Within PBEsol, Ga₆NP₄As [R3] is found to have a me* of 0.07 m0.

Within HSE06, a (001)-oriented slab of La₄GeSb (ca. 9 Å thick, in the ordered crystal's own setting) is found to have a calculated E_gap of 0.00 eV.

The (010) surface of In3GaPAs3 [Cm] (4.2 Å film) was studied in r²SCAN, where its surface energy equals 0.49 J m-2.

Pt substituting for Ag in AuAgIn4 [P4/mmm] (1 in 4) was studied in r²SCAN, where its density of electronic states g(E) within roughly 0.4 eV on either side of the Fermi level equals 0.326 states/eV per atom.

The (100) surface of CdHg3ZnTe5 [Imm2] (6.8 Å film) was studied in HSE06, where its surface energy equals 0.19 J m-2.

Within PBEsol, the (001) surface of Ta₄NbC₅ [I4/m] (8.9 Å thick film) (remark: doubtful) is found to have a density of electronic states g(E) within roughly 0.2 eV on either side of the Fermi level of 0.314 states/eV per atom.

Substitutional vanadium on the tungsten site (6-fold site) in W₂Mo₄C₅Si [P3m1] (V doping level: 16.7%) was studied in optB88-vdW, where its density of electronic states g(E) within roughly 0.4 eV on either side of the Fermi level equals 0.379 states/eV per atom.

Mg3Y3Ir2Au [P-62m] was studied in r²SCAN, where its average volume per atom equals 21.0 Å3/atom.

The Co_Cu defect (site 6 of 6) in Cu₁₁Sb₃ [Pm] (sublattice concentration 1/22) was studied in PBEsol (remark: doubtful), where its net magnetic moment of the simulation cell (spin only) equals 0.221 μ_B.

Within LDA, the Pd_Ge defect in thortveitite-type Sc₂Ge₂O₇ (sublattice concentration 1/6) (remark: doubtful) is found to have a calculated widest DOS gap near the Fermi level EF of 1.615 eV.

The Oᵢ⁰ defect in YPd₃Se₄ [Pm3̄n] (32-atom supercell) was studied in r²SCAN (remark: doubtful: the moment doesn't fit the electron count, so bands are partly filled on this k-mesh), where its calculated E_LUMO − E_HOMO equals 0.000 eV.

Fe₄NiAl₃ [Cmmm] was studied in LDA (remark: doubtful), where its B0 equals 223 GPa.

Within r2SCAN+rVV10, SrPdTe [I4₁md] is found to have an average volume per atom of 26.8 Å3/atom.

Within PBEsol, the Sn_Nb defect in Nb₃Te₄ [P6₃/m] (sublattice concentration 1/12) is found to have a ΔE_sub of 2.33 eV.

CsKMgSnS₄ [I222] was studied in HSE06, where its directionally averaged hole effective mass (harmonic mean) equals 0.878 m0 and its alloy formation enthalpy from the I4̄2m parent compounds Cs₂MgSnS₄ and K₂MgSnS₄ equals 9.671 meV atom⁻¹.

Within r²SCAN, the Hᵢ⁰ defect in Fr₂Na₃Br₅ [C2/m] (30-atom supercell) is found to have a maximum host-atom displacement Δr_max of 0.055 Å.